Within HSE06-D3(BJ)//r2SCAN+rVV10, the reaction O-H* + HfCp(NMe2)3 → O-Hf(C5H5)(NMe2)2* + HNMe2 (HfCp(NMe2)3 = (cyclopentadienyl)tris(dimethylamido)hafnium) at a full inhibitor layer of 1,2,4-triazole (bound by triazole + OH* → C2H2N3* + H2O; 4.2 per nm²), less one molecule per cell, on amorphous HfO2 with 6.7 OH/nm² (lateral cell area: 1.19 nm²) (remark: not checked against measurements; a surface atom is drawn up, over an unknown barrier; one patch of a glass that a learned potential made) is found to have a reaction energy from the separated reactants to the adsorbed products of -1.15 eV and a ΔE_rxn (separated reactants → separated products) of -0.78 eV.